Cu in Fm-3m, cleavage through a sheet of interstitial H in the (111) plane, 2.01 H per nm² or 1 per 9 primitive cells of the plane, neutral cell, cut between atomic planes 2.06 Å apart; PBEsol on rescaled r2SCAN geometries; change in relaxed ideal work of fracture per H atom (energy at the new surface minus that in the bulk, negative if embrittling) -0.67 eV; change in relaxed work of separation ΔW_sep/W_sep,0 relative to the pure crystal -6.6 %
Ir in Fm-3m, cleavage through a sheet of interstitial H in the (111) plane, 15.63 H per nm² or 1 per primitive cell of the plane, neutral cell, cut between atomic planes 2.22 Å apart; DFT (r2SCAN); change in relaxed ideal work of fracture per H atom (energy at the new surface minus that in the bulk, negative if embrittling) -1.51 eV; change in relaxed work of separation ΔW_sep/W_sep,0 relative to the pure crystal -74.9 %